Computed values

compound & space group & theory & calculated band gap [eV] \\
\hline
Li$_3$MnPu$_2$Se$_6$ & C2/m & HSE06 & 0.00 \\
β-Zn$_2$V$_2$O$_7$ & C2/m & HSE06 & 3.58 \\
CuHf$_4$N$_3$ & R$\bar{3}$m & HSE06 & 0.00 \\
Ca3In2P4 & C2/c & HSE06 & 1.91 \\
cubic perovskite CsSrF$_3$ & - & HSE06 & 8.39 \\
ScRuIrGa & F$\bar{4}$3m & r2SCAN & 0.00 \\
Ca$_2$FePdO$_6$ & P2$_1$/c & HSE06 & 0.42 \\
LaHfNi$_2$Si$_2$ & P$\bar{3}$m1 & r2SCAN & 0.00 \\